Simulation summary

Q: What does r2SCAN on HSE06 geometries give for a complex of O at the C position and Ti at the Si position in 4H-SiC (4H polytype, charge -1, spin 1/2, on the hexagonal site of C and the quasi-cubic site of Si, about Cs symmetry, nucleus: Si with 3 C at 1.88 to 1.93 Å and 1 Ti at 2.61 Å, 2.61 Å from the atom with the most spin)?
A: The atomic spin population (Voronoi partitioning) is 0.007 electrons.

Task: estimate the DD-PBE0 on HSE06 geometries result for a complex of C at the O position and Si at the Hf position in o-HfO2 (No. 29) (charge +1, spin 1/2, on the O site with 4 Hf at a mean 2.18 Å, about C1 symmetry, nucleus: Hf with 6 O at 1.99 to 2.28 Å and 1 C at 2.35 Å, 2.35 Å from the atom with the most spin) (remark: the electron may be partly the host's own).
Answer: atomic spin population (Voronoi partitioning) -0.002 electrons